{"compound": "sodium metagermanate (Na2GeO3)", "space_group": "Cmc2_1, orthorhombic", "method": "HSE06", "calculated band gap [eV]": 4.92}
{"compound": "ReTa63N64", "space_group": "I4/mmm, tetragonal", "method": "r2SCAN", "volume [Å³/atom]": 10.7}
{"compound": "thortveitite-type cadmium diarsenate(001) surface", "method": "r2SCAN", "surface energy [J/m2]": 0.57}
{"compound": "La2BaTe3(10-13) surface", "space_group": "P-3m1, trigonal", "method": "r2SCAN+rVV10", "surface energy [J/m2]": 0.64}
{"compound": "MgSc3C", "space_group": "Pm-3m, cubic", "method": "r2SCAN", "largest atomic moment [μB]": 0.15, "magnetisation [T]": 0.12, "size of the spin polarisation at Fermi level [%]": 27, "lead of parallel spins over the best other order [meV per magnetic atom]": 12}
{"compound": "Li4ZrO4", "space_group": "Cmcm", "method": "r2SCAN+rVV10", "net moment [μB/atom]": 0.00}
{"compound": "Zr2RbSb3O12", "space_group": "R-3c, rhombohedral", "method": "r2SCAN", "energy of formation [eV/atom]": -2.15}
{"compound": "InBiTe", "space_group": "Pnma, orthorhombic", "method": "r2SCAN+rVV10", "volume [Å³/atom]": 34.5}